DFT results

| crystal | symmetry | system | method | remark | work function [eV] | measured |
|---|---|---|---|---|---|---|
| AuGe2 | Fm-3m, No. 225 | (311) facet, 7.5 Å slab | DFT (LDA) | - | 4.72 | - |
| delta-tungsten mononitride | P-6m2, No. 187 | (11-20) facet, 8.6 Å slab | DFT-PBE | - | 4.50 | WN (phase not stated): work function 5 eV (capacitor top electrode material) |
| Fe2SSe | P4mm, No. 99 | isolated sheet, 3L | DFT-r2SCAN | doubtful | 4.45 | - |
| rhodium monosilicide (RhSi) | P2_1/c, No. 14 | (010) facet, 6.9 Å slab | DFT-PBE | - | 4.62 | - |
| TiWO4 | P-42_1m, No. 113 | (100) facet, 9.6 Å slab | DFT-r2SCAN | - | 4.93 | - |
| D022 TiAl3 | I4/mmm | (100) surface, 11.5 Å film | BLYP | - | 3.96 | - |
| TaMn2Al | Fm-3m, No. 225 | (110) facet, 4.2 Å slab | DFT (LDA) | - | 4.72 | - |
| niobium monophosphide (NbP) | I4_1md, No. 109 | (110) facet, 7.1 Å slab | DFT-PBE | - | 3.95 | - |
| naquite (iron monosilicide) | - | (001) facet, 4.4 Å slab | DFT-PBEsol | - | 4.63 | - |
| RuCo3Ni2 | Pmmm, No. 47 | (110) facet, 8.1 Å slab | DFT-PBEsol | - | 5.18 | - |
| W3Ge2Si4 | Fmm2, No. 42 | (100) facet, 9.2 Å slab | DFT-PBE | - | 4.41 | - |
| Ti3CrN4 | C2/m, No. 12 | (010) facet, 5.9 Å slab | optB88-vdW | - | 3.58 | - |
| WGeSi | I4mm, No. 107 | (100) facet, 4.9 Å slab | WC | - | 4.68 | - |
| MoRu | P-6m2, No. 187 | (11-20) facet, 5.5 Å slab | DFT (LDA) | - | 4.66 | - |
| PtTe | R-3m, No. 166 | (11-20) facet, 5.9 Å slab | DFT-PBE | - | 4.56 | - |
| Mg3Cu5 | Amm2, No. 38 | (010) facet, 6.0 Å slab | DFT-PBE | - | 3.98 | - |